PBEsol gives Mn₃PtNi₂Sb₃ [P3m1] ((0001)-plane biaxial strain: -3%, cell clamped out of plane) a DOS within ~0.2 eV of EF of 0.234 states/eV per atom, a spin polarization near EF of 84.99 %, a max. atomic spin moment ms of 3.532 μ_B, a strain energy of 29.82 meV per atom and an avg. in-plane stress (+ = tension) of -9.860 GPa. PBE gives CaMoS₂Cl [I4̄m2] a DOS within ~0.2 eV of EF of 0.547 states/eV per atom. PBE gives RuPtNi₂ [R3̄m] a DOS within ~0.2 eV of EF of 1.321 states/eV per atom and a mean carrier speed at the Fermi energy of 3.234 10⁵ m/s. PBEsol gives HfTa₂MoC₄ [R3m] (-3% [11̄00] uniaxial strain) a DOS within ~0.2 eV of EF of 0.310 states/eV per atom, a strain energy of 15.89 meV per atom and a σ (uniaxial, tension positive) of -15.40 GPa. PBE predicts that Li₂AgHF₂ [P3̄m1] ((0001)-plane biaxial strain: -2.25%, cell clamped out of plane) (remark: doubtful) has a DOS within ~0.2 eV of EF of 0.057 states/eV per atom. LDA gives ordered WSi₁.₅Ge₀.₅ [Amm2] (+0.8% equibiaxial strain in (001)) a DOS within ~0.2 eV of EF of 0.114 states/eV per atom. LDA predicts that ordered Hf₀.₅Zr₀.₅C [R3̄m] (+1% equibiaxial strain in (0001)) has a DOS within ~0.2 eV of EF of 0.147 states/eV per atom, a strain energy of 3.831 meV per atom and an avg. in-plane stress (+ = tension) of 5.206 GPa. r2SCAN predicts that Zintl phase sodium thallide (+3% equibiaxial strain in (110)) has a DOS within ~0.2 eV of EF of 0.366 states/eV per atom and a mean carrier speed at the Fermi energy of 6.347 10⁵ m/s. LDA predicts that AlVGe₂ [R3m] (remark: doubtful) has a DOS within ~0.2 eV of EF of 0.686 states/eV per atom. optB88-vdW predicts that anti-rutile dititanium nitride has a DOS within ~0.2 eV of EF of 0.503 states/eV per atom. PBE gives rock-salt vanadium(III) nitride a DOS within ~0.2 eV of EF of 0.874 states/eV per atom. WC predicts that Ta₃W₂Ru₅ [P4/mmm] has a DOS within ~0.2 eV of EF of 1.023 states/eV per atom. rev-vdW-DF2 gives iron monoselenide (FeSe) [P4/nmm] (-0.5% equibiaxial strain in (001)) (remark: doubtful) a DOS within ~0.2 eV of EF of 0.765 states/eV per atom, a mean carrier speed at the Fermi energy of 2.462 10⁵ m/s, a strain energy of 0.512 meV per atom and an avg. in-plane stress (+ = tension) of -0.752 GPa. PBE gives CoPtNi₂Al₄ [I4/mmm] a DOS within ~0.2 eV of EF of 0.505 states/eV per atom, a spin polarization near EF of -21.53 % and a max. atomic spin moment ms of 0.829 μ_B. Measurements on unstrained V2O3 (R-3c) find an ordered moment of 1.2 μB (for V). PBE predicts that corundum-type divanadium trioxide (+3% [0001] uniaxial strain) (remark: doubtful: the run may have ended in a false, metastable or unconverged electronic or spin state) has a DOS within ~0.2 eV of EF of 0.652 states/eV per atom, a spin polarization near EF of 36.21 %, a max. atomic spin moment ms of 1.222 μ_B, a strain energy of 38.11 meV per atom and a σ (uniaxial, tension positive) of 13.75 GPa. rSCAN gives δ-tungsten mononitride [P6̄m2] a DOS within ~0.2 eV of EF of 0.495 states/eV per atom and a mean carrier speed at the Fermi energy of 7.280 10⁵ m/s.